Computed values

[optB88-vdW//rev-vdW-DF2] the reaction Ta(NH2)Cl5* → Ta(HCl)(NH)Cl4* on N-terminated ε-TaN(10-11) (remark: this method puts whole depositions too far uphill): reaction energy relative to isolated adsorbed species, without coadsorbate interactions = 0.53 eV
[RPBE//rev-vdW-DF2] AlFI(ads) → AlI(ads) + F(ads) on Al-terminated Al3Ta(110) (remark: this method puts whole depositions too far uphill; the surface itself rearranges): reaction energy relative to isolated adsorbed species, without coadsorbate interactions = 0.60 eV
[RPBE//rev-vdW-DF2] SiCl3F(ads) → SiCl3(ads) + F(ads) on Si-terminated CoSi2(111) (remark: not checked against measurements): reaction energy relative to isolated adsorbed species, without coadsorbate interactions = -0.16 eV
[r2SCAN+rVV10//rev-vdW-DF2] reaction Ir(cod)(Cp)* → Ir(cod)* + (Cp)* on Ir(111), cod: 1,5-cyclooctadiene (remark: this method puts whole depositions too far uphill): reaction energy relative to isolated adsorbed species, without coadsorbate interactions = -3.17 eV
[rev-vdW-DF2//r2SCAN+rVV10] Mo (110), bare, reaction [O]* + Mo(CO)6 → [O]Mo(CO)5* + CO at a full inhibitor layer of butanoic acid (bound by nPrCOOH → C4H7O* + O* + ½ H2; 3.9 per nm²), 1.54 nm² cell (remark: not checked against measurements; the separated products may be too high): reaction energy to the fully separated products, referenced to the separated reactants = 1.06 eV
[HSE06-D3(BJ)//r2SCAN+rVV10] otherwise H-covered 4H-SiC(0001) with bilayer steps, reaction H2O(g) → OH* + H* (dissociative adsorption; OH goes to the Si atom and H to the C atom) at an atom of a step's edge and the lower terrace's nearest (bare C and bare Si), 2.62 nm² cell (remark: not checked against measurements): reaction energy with the separated reactants as the zero of energy, to the product = -4.77 eV
[rev-vdW-DF2] C2H6* → 2 CH3* on Ni(111) (remark: not checked against measurements): reaction energy relative to isolated adsorbed species, without coadsorbate interactions = 0.07 eV
[RPBE//rev-vdW-DF2] reaction Al(Me-amd)* → Al* + Me-amd* on Al/Rh-terminated RhAl(110), Me-amd: N,N'-dimethylacetamidinate (remark: this method puts whole depositions too far uphill): reaction energy relative to isolated adsorbed species, without coadsorbate interactions = 1.66 eV